Calculated properties

When SnZnTe2 (P-6m2) is calculated with r2SCAN+rVV10+SOC, the calculated Eg is 0.91 eV.

We ran revPBE+D3(BJ) on ordered In0.4Al0.6As (R3m) (-4.5% biaxial strain in the (0001) plane) and found that its calculated Eg is 0.73 eV.

When ordered Zn0.5Cd0.5Bi2Se4 (C2) is calculated with HSE06@PBE, the calculated Eg is 0.77 eV.

We ran r2SCAN+D3(BJ) on ordered WSe1.5S0.5 (Cm) and found that its calculated Eg is 1.13 eV.

When Ag3Al5 (P4/mmm) (+3% biaxial strain in the (001) plane) is calculated with WC, the calculated Eg is 0.00 eV.

When α-quartz SiO2 (P3221) is calculated with HSE06+D3(BJ), the calculated Eg is 7.69 eV. Experimentally, it has a band gap of 9.0 eV (quartz, approximate).

When cadmoselite (cadmium selenide) (-0.75% biaxial strain in the (0001) plane) is calculated with DFT (PBE), the calculated Eg is 0.54 eV. As measured, unstrained CdSe (P63mc) has a band gap of 1.7 eV (bulk).

We ran DFT (r2SCAN) on MoCo2Al (Fm-3m) (+3% uniaxial strain along [001], other dimensions held) and found that its calculated Eg is 0.00 eV.